{"compound": "GaFeBi2O6", "space_group": "P1", "method": "r2SCAN+U", "mass density [g/cm3]": 7.95, "formation energy with respect to competing phases [meV per atom]": 20}
{"compound": "CaTe3", "space_group": "Cmcm", "method": "r2SCAN+rVV10", "E_f [eV/atom]": -0.80}
{"compound": "WLuO4", "space_group": "P2/c", "method": "r2SCAN+U+rVV10", "rigidity modulus [GPa]": 78, "Young modulus [GPa]": 204}
{"compound": "Mo3C2", "space_group": "R-3c", "method": "r2SCAN meta-GGA", "mass density [g/cm3]": 8.86, "formation energy with respect to competing phases [meV per atom]": 75, "cohesive energy [eV/atom]": 6.48, "DOS at the Fermi level [per eV per atom]": 0.75}